{"formula": "TaPtGa", "sg": "F-43m", "xc": "HSE06", "computed minimum direct band gap [eV]": 1.65, "computed band-gap energy (incl. SOC) [eV]": 1.48}
{"formula": "AlBiS3", "sg": "C2/m", "xc": "HSE06", "computed minimum direct band gap [eV]": 2.59, "computed band-gap energy (incl. SOC) [eV]": 1.61}